Computed values

gaseous Sn(iPr)(NMe2)3, name: tris(dimethylamido)(isopropyl)tin / G0W0@ωB97X-D3(BJ)//ωB97X-D3(BJ) (remark: not checked against measurements) / binding energy of occupied level 14 (counted from the highest, with levels of like energy grouped) 15.0 eV / binding energy of occupied level 15 (counted from the highest, with levels of like energy grouped) 15.5 eV / binding energy of occupied level 16 (counted from the highest, with levels of like energy grouped) 15.8 eV / binding energy of occupied level 17 (counted from the highest, with levels of like energy grouped) 16.8 eV / binding energy of occupied level 18 (counted from the highest, with levels of like energy grouped) 19.2 eV / binding energy of occupied level 19 (counted from the highest, with levels of like energy grouped) 19.6 eV
gaseous GeCl4(NHMe2), name: tetrachloro(dimethylamine)germanium / G0W0@ωB97X-D3(BJ)//ωB97X-D3(BJ) (remark: not checked against measurements) / binding energy of occupied level 14 (counted from the highest, with levels of like energy grouped) 22.4 eV / binding energy of occupied level 15 (counted from the highest, with levels of like energy grouped) 24.0 eV / binding energy of occupied level 16 (counted from the highest, with levels of like energy grouped) 24.0 eV / binding energy of occupied level 17 (counted from the highest, with levels of like energy grouped) 25.0 eV / binding energy of occupied level 18 (counted from the highest, with levels of like energy grouped) 25.9 eV / binding energy of occupied level 19 (counted from the highest, with levels of like energy grouped) 30.0 eV
gaseous GaBr3(SMe2), name: tribromo(dimethyl sulfide)gallium / G0W0@ωB97X-D3(BJ)//ωB97X-D3(BJ) (remark: not checked against measurements) / binding energy of occupied level 14 (counted from the highest, with levels of like energy grouped) 23.4 eV / binding energy of occupied level 15 (counted from the highest, with levels of like energy grouped) 23.8 eV / binding energy of occupied level 16 (counted from the highest, with levels of like energy grouped) 24.0 eV / binding energy of occupied level 17 (counted from the highest, with levels of like energy grouped) 26.8 eV / binding energy of occupied level 18 (counted from the highest, with levels of like energy grouped) 26.9 eV / binding energy of occupied level 19 (counted from the highest, with levels of like energy grouped) 27.0 eV
gaseous GaMe2(hfac), name: (hexafluoroacetylacetonato)dimethylgallium / G0W0@ωB97X-D3(BJ)//ωB97X-D3(BJ) (remark: not checked against measurements) / binding energy of occupied level 14 (counted from the highest, with levels of like energy grouped) 17.2 eV / binding energy of occupied level 15 (counted from the highest, with levels of like energy grouped) 17.6 eV / binding energy of occupied level 16 (counted from the highest, with levels of like energy grouped) 18.9 eV / binding energy of occupied level 17 (counted from the highest, with levels of like energy grouped) 19.0 eV / binding energy of occupied level 18 (counted from the highest, with levels of like energy grouped) 20.7 eV / binding energy of occupied level 19 (counted from the highest, with levels of like energy grouped) 21.3 eV